Computed values

orthorhombic La2STe2 in #36, Bi substitutional on Te (10-fold site), substituted fraction x = 1/12 / PBEsol / total magnetic moment per cell 1 μ_B / largest on-site spin moment 0.346 μ_B
trigonal Ti-Ni-Zn compound TiNi3Zn2 in #164 / LDA / N(E) within ~0.4 eV of EF 0.670 states/eV per atom
LaCu2GeSi in I4mm, Bi substituting for Si, 1 in 5 / N12 / N(E) within ~0.4 eV of EF 0.282 states/eV per atom
trigonal La-Ni-Al compound La3NiAl5 in #157, neutral missing Al atom (6-fold site), 27-atom host supercell / r2SCAN / N(E) within ~0.4 eV of EF 0.615 states/eV per atom
monoclinic ordered Sn0.4Si0.2Ge0.4 in #12, (010) face, 5.7-Å-thick slab / WC (remark: doubtful: it includes the strain energy of another functional's geometry) / E_surf 0.67 J/m^2
Li2ZnGeO4 in Pmn21, (010) surface, 11.0 Å film / vdW-DF2 / electron affinity χ 3.36 eV
hexagonal Zn3STe2 in #186, neutral S antisite on the Te site (site 1 of 2), 36-atom supercell, referenced to the pure elements / r2SCAN / formation energy -0.80 eV
monoclinic YAgS2 (yttrium silver sulfide) in #5, (100) face, 6.6-Å-thick slab / PBEsol / E_vac − E_VBM 5.78 eV